DFT results

Within DFT-PBEsol, HfRhAs [Pnma, No. 62] is found to have a ΔHf of -1.0 eV/atom.